Within PBEsol, marcasite FeS2 in Pnnm is found to have a calculated bandgap energy of 0.87 eV.
Within r2SCAN, platinum ((001) biaxial strain, ε = -1.5%) is found to have a ρ_ph(300 K) in the ab plane of 9.820 μΩ·cm, a 300 K lattice-scattering resistivity along c of 9.526 μΩ·cm, an electron-phonon coupling parameter of 0.670 and a mean free path of electrons at 300 K of 5.319 nm. When unstrained Pt (Fm-3m) is measured, the resistivity is 9.8 μΩ cm (annealed) and the electron–phonon coupling constant is 0.6 (empirical, from tunnelling, Tc and specific heat). When unstrained Pt (face-centered cubic, Fm-3m) is measured, the resistivity is 10.6 μΩ cm.